Calculated properties

formula	symmetry	case	functional	remark	result	lab value
WAsBr	P-6m2	-	optB86b-vdW	-	volume 20.2 Å³ per atom	-
ordered Ta0.5Nb0.5N	P4/mmm	-	LDA	doubtful	density of states within about 0.2 eV of the Fermi level 0.450 states/eV per atom	-
CsTlF2	P4/mmm	-	PET-MAD-S 1.6 (machine-learned potential)	-	bulk modulus 30 GPa	-
yttrium orthoniobate	P-4m2	-	revPBE	without LO-TO splitting	highest zone-center phonon 605 cm⁻¹	YNbO4 (M fergusonite (monoclinic), C2/c): highest zone-centre phonon = 832 cm⁻¹ (Raman-active modes only, Raman spectroscopy)
Ag6InBi	Pmm2	-	PBEsol	-	density of states within about 0.2 eV of the Fermi level 0.311 states/eV per atom	-
ordered CoGa0.5Al0.5	P4/mmm	-	PBEsol	-	density of states within about 0.2 eV of the Fermi level 0.506 states/eV per atom; mean Fermi velocity 2.618 10⁵ m/s	-
Sr4Y2Fe2O9	Fmmm	-	PBE+U	-	magnetic moment 0.00 μB per atom	-
Nb2Mo2S5Se3	P3m1	(0001) biaxial strain, ε = +1.6%	GFN1-xTB (tight binding)	-	density of states within about 0.4 eV of the Fermi level 0.559 states/eV per atom	-
Li2TaNbO6	Fm-3m	-	PBEsol	-	volume 12.1 Å³ per atom	-
ZrPtSe4	P-3m1	-	PBE+D3(BJ)	-	lattice constant a 3.729 Å; lattice constant c 11.08 Å; density 7.492 g/cm³; mean distance to the nearest neighbour 2.602 Å; shortest distance from Pt to its first shell of neighbours 2.515 Å; longest distance from Pt to its first shell of neighbours 2.515 Å	-
ordered Rb0.5K0.5Au	Fm-3m	under an applied pressure of 2 GPa	HSEsol	-	calculated band gap 0.00 eV	-
CuGaAl	R-3m	-	PET-OMat-S (machine-learned potential)	without LO-TO splitting	highest zone-center phonon 272 cm⁻¹	-
Ta5Ti2Ru7	P4/mmm	+1.5% (001) biaxial strain, out-of-plane dimension fixed	PBEsol	-	mean distance to the nearest neighbour 2.699 Å; shortest distance from Ta to its first shell of neighbours 2.678 Å; longest distance from Ta to its first shell of neighbours 3.385 Å	-
CrS2	Fd-3m	spins ferromagnetic	LDA	-	magnetic moment 0.67 μB per atom	-
Ba2VCrO6	P4/mmm	-	LDA+U	-	magnetic moment 0.30 μB per atom	-
TaNSe	P2_1/c	uniaxial [010] strain of +0.8%	r2SCAN	-	density of states within about 0.4 eV of the Fermi level 0.108 states/eV per atom	-